| Crystal | Case | Functional | Remark | Result |
|---|---|---|---|---|
| Ni(CH3C(O)CHC(CH2)O) adsorbed on Al-terminated NiAl(100) | - | r2SCAN+rVV10//rev-vdW-DF2 | the same calculation in rev-vdW-DF2 missed its lab check | formation energy (against Ni(s), CH4(g), H2O(g) and H2(g)) 2.17 eV |
| outward O diffusion at CoSi2(110) (Co/Si termination) | from the preferred subsurface site in the top 2.15 Å to the preferred adsorption site, at 1.2 O atoms per nm² | r2SCAN+rVV10 + harmonic transition-state theory on rescaled rev-vdW-DF2 geometries and vibrations | not checked against measurements; a lower route may have been missed | log10 of the rate constant in s⁻¹ (200 °C) 3.3; log10 of the rate constant in s⁻¹ (300 °C) 5.0; log10 of the rate constant in s⁻¹ (400 °C) 6.1 |